DFT results

a-InGaZnO4, O atom (of a hydroxyl; neighbours Ga at 2.08 Å (which has 5 O), Zn at 2.11 Å (4 O), In at 2.19 Å (5 O); H at 0.973 Å; 0.97 Å from the defect) at an O vacancy holding two H (charge +2; as one H on metal and a hydroxyl; the missing O was bonded to 2 In and 1 Ga; nearest metals Ga at 1.8 Å, In at 2.1 Å, In at 3.0 Å, Ga at 3.7 Å and Ga at 3.7 Å) by HSE06 on r2SCAN geometries (remark: such values missed their lab check; a learned potential made the glass) → ¹⁷O QCC (C_Q) -5.85 MHz, quadrupolar asymmetry parameter ηQ 0.52
reaction Co(iPr-amd)2(g) → Co(s) + HiPr-amd(g) + CH3CCH(g) + 2 CH3CN(g) + 1/2 C2H4(g) + 2 H2(g), HiPr-amd: N,N'-diisopropylacetamidine, iPr-amd: N,N'-diisopropylacetamidinate by optB88-vdW//rev-vdW-DF2 (remark: this method missed its lab check, putting depositions too far uphill) → ΔE_rxn (electronic) 4.27 eV, Gibbs free energy of reaction at 200 °C and 1 bar partial pressure of each gas -0.68 eV, Gibbs free energy of reaction at 300 °C and 1 bar partial pressure of each gas -1.56 eV, Gibbs free energy of reaction at 400 °C and 1 bar partial pressure of each gas -2.44 eV
freestanding (001)-oriented monoclinic Hf0.5Zr0.5O2 (P21/c) thin film with a thickness of 4 cation layers, ordered in alternate Hf and Zr planes, lattice relaxed in the film plane, areas from the initial cut, zero adsorbate coverage by LDA on r2SCAN+rVV10 geometries (remark: not checked against measurements) → parent-crystal ΔE vs. bulk monoclinic (P21/c) 0.3 meV per cation
amorphous In-Ga oxide (In:Ga = 3:1), O atom (bonded to 4 In at 2.04 to 2.30 Å), defect-free, quenched sample 4 by HSE06 on r2SCAN geometries (remark: such values missed their lab check; a learned potential made the glass) → ¹⁷O QCC (C_Q) -3.14 MHz
zinc replacing nickel at a Σ5 (310)[001] symmetrical tilt boundary in CsCl-structured NiAl, GB solute coverage = 3.86 atoms nm⁻² by r2SCAN + Landauer transport (remark: this method missed its lab check on pure metals' clean boundaries; the solute changed the boundary's structure; may not be converged) → additional specific resistance due to the solute 0.18 fΩ m², resistance-area product 0.755 fΩ m², mean electron reflection probability 43.1 %, specific Landauer conductance (per unit area) 0.5702 ×10¹⁵ S/m²
an extra Li atom in amorphous Si3N4, Fermi level at mid-gap by DFT-r2SCAN (remark: not checked against measurements; a learned potential made the glass; the guest binds to a flaw of the glass in some cells) → equilibrium charge state 1 e
wurtzite GaN with Zn on 16.7% of the cation sites and Ti on 16.7% of the cation sites, (0001) film at 0% biaxial strain, one quasi-random Ga32Zn8Ti8N48 cell by r2SCAN+rVV10 → mean Z* of N normal to the c axis -2.75 e, mean transverse (Born) effective charge Z*T of N for displacement and polarization along c -2.91 e
an isolated pair of neutral Cd and Hg atoms, lowest electronic state found, head-on collision, by centre-of-mass energy by scalar-relativistic Hartree-Fock (remark: not checked against measurements) → internuclear separation at closest approach for E = 1 eV 2.592 angstrom, internuclear separation at closest approach for E = 3 eV 2.222 angstrom, internuclear separation at closest approach for E = 10 eV 1.877 angstrom, internuclear separation at closest approach for E = 30 eV 1.588 angstrom, internuclear separation at closest approach for E = 100 eV 1.289 angstrom, internuclear separation at closest approach for E = 300 eV 1.020 angstrom
α-cristobalite SiO2(101) with 4.9 Si-H per nm², etch step (*O)3SiH + HF(g) + NH3(g) → (*O)3SiF + H2(g) + NH3(g) (HF replacing H, with NH3 as the proton's relay), simulation cell of 1.63 nm² by r2SCAN+rVV10 (remark: the saddle covers only a later part of the step) → Si-F distance at the transition state (a bond that the reaction forms) 1.64 Å, N-H distance at the transition state (a bond that the reaction forms) 1.02 Å, H-H distance at the transition state (a bond that the reaction forms) 1.20 Å, scissile F–H bond length in the transition structure 4.54 angstrom, scissile N–H bond length in the transition structure 1.13 angstrom, scissile Si–H bond length in the transition structure 1.60 angstrom
the gas-phase reaction [Al(NEt2)3]2 → 2 Al(NEt2)3 by a collision-limit estimate on PBE0-D3(BJ) (remark: not checked against measurements) → upper-limit estimate of log10(k∞ / s⁻¹) at T = 200 °C 2.4, upper-limit estimate of log10(k∞ / s⁻¹) at T = 300 °C 5.9, upper-limit estimate of log10(k∞ / s⁻¹) at T = 400 °C 8.2
benzaldehyde adsorbed on 4H-SiC(0001), with one OH on each top Si atom, molecular adsorption, coverage 1.02 nm⁻² by HSE06-D3//r2SCAN+rVV10 (remark: not checked against measurements; an idealized termination) → energy of adsorption, negative when adsorption is favorable -0.60 eV
gaseous N2F2⁻, doublet, in loosely held pieces, anion of: difluorodiazene by ωB97X-D3(BJ) → minimum N-F distance 2.161 angstrom, internuclear separation R(N–N) 1.105 angstrom
amorphous Ga-Zn oxide (Ga:Zn = 5:1), Ga atom (bonded to 4 O; 2.46 Å from the defect) at interstitial H (charge +1; as a hydroxyl; nearest metals Ga at 2.5 Å, Ga at 2.5 Å, Zn at 2.6 Å, Zn at 2.9 Å and Ga at 3.1 Å) by LAK on r2SCAN geometries (remark: such values missed their lab check; a learned potential made the glass) → ⁷¹Ga quadrupolar coupling constant C_Q -25.4 MHz
the gas-phase reaction InCl2(acac) → InCl2 + acac, acac: acetylacetonato by PBE0-D3(BJ) (remark: not checked against measurements) → bond dissociation energy at 298 K (as an enthalpy) 350.1 kJ/mol, ΔS of reaction at T = 298 K and p = 1 bar 209 J/(mol K)
clean RuAl(110) surface, Si atom (bonded to 2 H, and to 2 Ru and 2 Al of the surface) of intact adsorbed SiH3, adsorbed at a surface density of 1.00 × 10¹⁴ per cm² by r2SCAN ΔSCF on r2SCAN+rVV10 geometries (remark: not checked against measurements; partly dissociated, with a bond stretched by over 18%; at best metastable, as a reacted form is lower) → ΔEB(Si 2p3/2) relative to Si bound to 4 H in SiH4(g), with the adsorbate-free work function φ added to the Fermi-referenced EB -2.93 eV, initial-state contribution to ΔCEBE(Si 2p3/2) w.r.t. Si bonded to 4 H in an isolated SiH4 molecule, with the work function φ of the adsorbate-free slab added 0.64 eV, screening contribution to the Si 2p3/2 binding energy shift with respect to Si bound to 4 H in gaseous SiH4, with the work function of the adsorbate-free surface added -3.57 eV
on Ir(111), the step Ir(CF3C(O)CC(CF3)O)(a) → Ir(a) + CF3C(O)CC(CF3)O(a) by harmonic transition-state theory on RPBE//rev-vdW-DF2 → log₁₀ of the forward rate constant kf (s⁻¹) at 200 °C 4.0, log₁₀ of the forward rate constant kf (s⁻¹) at 300 °C 5.7, log₁₀ of the forward rate constant kf (s⁻¹) at 400 °C 6.8, log10(k_rev/s⁻¹) at 300 °C, per site at unit coverages 6.5
AlMe2Cl adsorbed on bare β-Si3N4(10-10), coverage 0.76 per nm², reacted: split into AlCH3 (on N), CH3 (on Si) and Cl (on Si), 1 Al-C and 1 Al-Cl bonds opened by ωB97M-V//r2SCAN+rVV10 (remark: not checked against measurements) → reactive adsorption energy (against half a free [AlMe2Cl]2 molecule) -6.89 eV
diamond cubic Si [Fd-3m], Au on Si's site, charge -1, no free-carrier scattering, 1e20 defects/cm³ by r2SCAN + T-matrix and Boltzmann transport (remark: this method missed its lab check on dopants that give free carriers; rough, as its electronic state depends on the k-points; sensitive to a small gap between the defect's levels) → phonon thermal conductivity at 200 K 54.8 W/(m K), phonon thermal conductivity at 400 K 36.8 W/(m K), phonon thermal conductivity at 600 K 28.4 W/(m K)
polar orthorhombic (Pca21) ZrO2 with Y on 6.25% of the cation sites and compensating vacancies on 1.56% of the O sites, (111) film at -3% biaxial strain, one quasi-random Zr30Y2O63 cell by r2SCAN+rVV10 → effective CN of Y 6.4, mean bond length at Y sites 2.239 angstrom, effective CN of Zr 6.6, mean bond length at Zr sites 2.122 angstrom, effective CN of O 3.4, mean bond length at O sites 2.126 angstrom
Ni (single atom) / free-standing pristine 1L 1H-MoTe2 by r2SCAN+rVV10 (remark: not checked against measurements) → energy barrier for passing through the monolayer from the landing site 0.33 eV
a shorted capacitor of tetragonal (P4mm) BaTiO3 (001) between TiN(001) electrodes, 17 cation planes thick, ending in BaO, rock-salt TiN strained to fit the film, abrupt single-domain model by PBEsol on r2SCAN+rVV10 geometries (remark: the same calculation in HSE06 missed its lab check; the electrode is strained by up to 6.1%; carriers spilled into the film in r2SCAN+rVV10, so barriers and fields reflect a pinned band edge, not the interface) → electron barrier Φe at the interface with negative bound polarization charge -0.49 eV, electron SBH at the interface on the head side of the polarization vector -0.02 eV, hole Schottky barrier height with polarization pointing away from the interface 2.32 eV, hole barrier height for polarization directed toward the interface 1.85 eV
hydroxylated monoclinic HfO2(-111) surface (2.3 terminal OH/nm², 2.3 bridging OH/nm²), C atom (bonded to 2 H and 2 C; C-C 1.52 to 1.53 Å) of intact adsorbed BuPO3H2, adsorbed at a surface density of 0.76 × 10¹⁴ per cm² by HSE06 ΔSCF on r2SCAN+rVV10 geometries (remark: not checked against measurements; at best metastable, as a reacted form is lower) → core-level C 1s binding-energy shift (relative to C bonded to 2 H and 2 C in gaseous BuPO3H2, 1.52 and 1.52 Å from its heavy neighbours) -1.08 eV
gaseous MnO2Cl⁻, quartet, anion of: chlorodioxomanganese by ωB97X-D3(BJ) (remark: a ground state's spin is unsure) → Mn partial atomic charge (Hirshfeld) 0.32 e, Hirshfeld atomic charge of each O -0.48 e, Cl partial atomic charge (Hirshfeld) -0.36 e, Hirshfeld spin population on the Mn atom 2.78, per-atom O Hirshfeld spin population 0.09, Hirshfeld spin population on the Cl atom 0.05
manganese adatom on graphene, unreacted with the surface by rev-vdW-DF2 (remark: the same calculation in r2SCAN+rVV10 missed its lab check) → −E_ads, relative to the free atom (positive for stable adsorption) 0.20 eV